Q: What does r²SCAN molecular dynamics give for the recoil ejection of I from the surface of clean Cu(111) surface after addition of 4.6 I/nm² (outermost I atom with 3 I-Cu bonds to the surface, 3.092 eV recoil along the outward surface normal, 0.66 nm² cell, 0 K, single trajectory)?
A: The magnetic moment from the spin density inside the I's atomic spheres at a simulation time of 24.76 fs is 0.00 Bohr magnetons, the magnetic moment from the spin density inside the I's atomic spheres at a simulation time of 53.92 fs is 0.00 Bohr magnetons, the magnetic moment from the spin density inside the I's atomic spheres at a simulation time of 88.66 fs is 0.00 Bohr magnetons, the magnetic moment from the spin density inside the I's atomic spheres at a simulation time of 124.53 fs is 0.00 Bohr magnetons, the magnetic moment from the spin density inside the I's atomic spheres at a simulation time of 178.34 fs is 0.00 Bohr magnetons and the magnetic moment from the spin density inside the I's atomic spheres at a simulation time of 250.08 fs is 0.00 Bohr magnetons.